Formula; Symmetry; Case; expt.; Theory; Result
Ba3BP3O12; Ibca; gap: HSE06, wavelength: 589, thickness: 500; -; r²SCAN with independent particles and HSE06's gap; "spread in the absorption edge across light polarizations 0.46 eV; linear absorption coefficient at a wavelength of 589 nm 0.00 per μm; photovoltaic efficiency limit for an absorber thickness of 500 nm 0.0 %; high-frequency dielectric constant ε∞ in the independent-particle approximation 2.65; Abbe no. 74.4"
silver bismuth tungstate; C2/m; gap: own, wavelength: 589, thickness: 500; -; r²SCAN with independent particles and r²SCANh's gap; "spread in the absorption edge across light polarizations 0.15 eV; linear absorption coefficient at a wavelength of 589 nm 0.00 per μm; photovoltaic efficiency limit for an absorber thickness of 500 nm 0.2 %; high-frequency dielectric constant ε∞ in the independent-particle approximation 5.19; Abbe no. 20.3"
Mg2AuTaO6; P21/m; gap: HSE06, wavelength: 589, thickness: 500; -; r²SCAN with independent particles and HSE06's gap; "spread in the absorption edge across light polarizations 0.23 eV; linear absorption coefficient at a wavelength of 589 nm 0.00 per μm; photovoltaic efficiency limit for an absorber thickness of 500 nm 4.4 %; high-frequency dielectric constant ε∞ in the independent-particle approximation 4.87"
ZnAl2O4 spinel; Fd-3m; gap: HSE06, wavelength: 589, thickness: 500; -; r²SCAN with independent particles and HSE06's gap; "spread in the absorption edge across light polarizations 0.00 eV; linear absorption coefficient at a wavelength of 589 nm 0.00 per μm; photovoltaic efficiency limit for an absorber thickness of 500 nm 0.0 %; high-frequency dielectric constant ε∞ in the independent-particle approximation 3.00; Abbe no. 72.5"
In4Sb2S9; P-3c1; -; -; r²SCAN+rVV10 with independent particles and HSE06's gap; "spread in the absorption edge across light polarizations 0.18 eV; high-frequency dielectric constant ε∞ in the independent-particle approximation 9.90; photovoltaic efficiency limit for an absorber thickness of 500 nm 27.8 %; linear absorption coefficient at a wavelength of 589 nm 12.09 per μm"
Cu2VO7As; Cm; -; -; r²SCAN+U with independent particles and r²SCAN+U's gap; "spread in the absorption edge across light polarizations 0.16 eV; high-frequency dielectric constant ε∞ in the independent-particle approximation 4.62; linear absorption coefficient at a wavelength of 589 nm 0.00 per μm; photovoltaic efficiency limit for an absorber thickness of 30 nm 5.86 %"
V4ZnCu3O14; P1; -; -; r²SCAN+U with independent particles and r²SCAN+U's gap; "spread in the absorption edge across light polarizations 0.09 eV; high-frequency dielectric constant ε∞ in the independent-particle approximation 4.99; linear absorption coefficient at a wavelength of 589 nm 0.00 per μm; photovoltaic efficiency limit for an absorber thickness of 50 nm 6.8 %"
chalcopyrite cadmium germanium phosphide; I-42d; gap: own, wavelength: 589, thickness: 500; electronic permittivity = 9.85 (chalcopyrite); r²SCAN with independent particles and HSEsol's gap; "spread in the absorption edge across light polarizations 0.21 eV; linear absorption coefficient at a wavelength of 589 nm 2.23 per μm; photovoltaic efficiency limit for an absorber thickness of 500 nm 22.2 %; high-frequency dielectric constant ε∞ in the independent-particle approximation 10.11"
Ba2ZnAs2; Ibam; -; -; r²SCAN with independent particles and HSE06's gap; "spread in the absorption edge across light polarizations 0.13 eV; high-frequency dielectric constant ε∞ in the independent-particle approximation 9.10; photovoltaic efficiency limit for an absorber thickness of 500 nm 26.2 %; linear absorption coefficient at a wavelength of 589 nm 7.99 per μm"
Ga4CdAs4S; Cm; gap: own, wavelength: 589, thickness: 500; -; r²SCAN with independent particles and r²SCANh's gap; "spread in the absorption edge across light polarizations 0.13 eV; linear absorption coefficient at a wavelength of 589 nm 4.28 per μm; photovoltaic efficiency limit for an absorber thickness of 500 nm 28.1 %; high-frequency dielectric constant ε∞ in the independent-particle approximation 9.36"
AsSe2; C2; gap: own, wavelength: 589, thickness: 500; -; r²SCAN with independent particles and r²SCANh's gap; "spread in the absorption edge across light polarizations 0.23 eV; linear absorption coefficient at a wavelength of 589 nm 0.00 per μm; photovoltaic efficiency limit for an absorber thickness of 500 nm 14.2 %; high-frequency dielectric constant ε∞ in the independent-particle approximation 7.76"
InAlSeS2; Cmc21; -; -; r²SCAN+rVV10 with independent particles and HSE06's gap; "spread in the absorption edge across light polarizations 0.19 eV; high-frequency dielectric constant ε∞ in the independent-particle approximation 6.03; linear absorption coefficient at a wavelength of 589 nm 0.00 per μm"
BeCu2GeTe4; I-4; -; -; r²SCAN with independent particles and HSE06's gap; "spread in the absorption edge across light polarizations 0.06 eV; high-frequency dielectric constant ε∞ in the independent-particle approximation 11.38; photovoltaic efficiency limit for an absorber thickness of 30 nm 10.3 %; linear absorption coefficient at a wavelength of 589 nm 36.76 per μm"
cobalt ludwigite (Co3O5B); -; gap: own, wavelength: 432, thickness: 500; -; r²SCAN+U with independent particles and r²SCAN+U's gap; "spread in the absorption edge across light polarizations 0.15 eV; linear absorption coefficient at a wavelength of 432 nm 26.09 per μm; photovoltaic efficiency limit for an absorber thickness of 500 nm 17.3 %; high-frequency dielectric constant ε∞ in the independent-particle approximation 5.38"
SiSe; Pnma; -; -; r²SCAN with independent particles and HSE06's gap; "spread in the absorption edge across light polarizations 0.74 eV; high-frequency dielectric constant ε∞ in the independent-particle approximation 14.11; photovoltaic efficiency limit for an absorber thickness of 30 nm 3.51 %; linear absorption coefficient at a wavelength of 589 nm 26.17 per μm"
GeSi3; P-4m2; -; -; r²SCAN with independent particles and G0W0's gap; "spread in the absorption edge across light polarizations 0.15 eV; high-frequency dielectric constant ε∞ in the independent-particle approximation 11.24; photovoltaic efficiency limit for an absorber thickness of 500 nm 7.3 %; linear absorption coefficient at a wavelength of 589 nm 0.36 per μm"
chalcopyrite BeSnAs2; I-42d; gap: own, wavelength: 2000, thickness: 500; -; r²SCAN with independent particles and r²SCANh's gap; "spread in the absorption edge across light polarizations 0.11 eV; linear absorption coefficient at a wavelength of 2000 nm 0.00 per μm; photovoltaic efficiency limit for an absorber thickness of 500 nm 17.5 %; high-frequency dielectric constant ε∞ in the independent-particle approximation 10.60"
FeTiO3; Cc; -; -; r²SCAN+U with independent particles and r²SCAN+U's gap; "spread in the absorption edge across light polarizations 0.04 eV; high-frequency dielectric constant ε∞ in the independent-particle approximation 6.03; linear absorption coefficient at a wavelength of 589 nm 10.72 per μm; photovoltaic efficiency limit for an absorber thickness of 30 nm 9.4 %"
SrCo2(PO4)2; P-3; gap: own, wavelength: 589, thickness: 500; -; r²SCAN+U with independent particles and r²SCAN+U's gap; "spread in the absorption edge across light polarizations 0.21 eV; linear absorption coefficient at a wavelength of 589 nm 0.00 per μm; photovoltaic efficiency limit for an absorber thickness of 500 nm 0.0 %; high-frequency dielectric constant ε∞ in the independent-particle approximation 2.75; Abbe no. 38.5"
LiCdInSe3; Cm; -; -; r²SCAN+rVV10 with independent particles and HSE06's gap; "spread in the absorption edge across light polarizations 0.15 eV; high-frequency dielectric constant ε∞ in the independent-particle approximation 5.71; photovoltaic efficiency limit for an absorber thickness of 500 nm 19.0 %; linear absorption coefficient at a wavelength of 589 nm 0.60 per μm"
BeCu2SiTe4; I-4; -; -; r²SCAN with independent particles and HSE06's gap; "spread in the absorption edge across light polarizations 0.09 eV; high-frequency dielectric constant ε∞ in the independent-particle approximation 9.49; photovoltaic efficiency limit for an absorber thickness of 500 nm 19.0 %; linear absorption coefficient at a wavelength of 589 nm 5.97 per μm"